TlAgHgTe2 (space group Pmc21)
functional: r2SCAN+rVV10
bulk modulus B: 32 GPa

Mn2HfSe4 (space group P2/c)
functional: r2SCAN+rVV10
highest magnetic moment on any atom: 4.30 μB
saturation magnetic polarisation Js: 0.00 T
energy of the lowest non-ferromagnetic order relative to the ferromagnetic state: -131 meV per magnetic atom

B2 ruthenium monosilicide
functional: r²SCAN
formation energy: -0.65 eV/atom
measured: RuSi (phase not stated): formation enthalpy = -67 kJ/mol (298 K)

MnRhB (space group Pnma), (0 1 1)-oriented surface
functional: r²SCAN
surface energy: 2.15 J m-2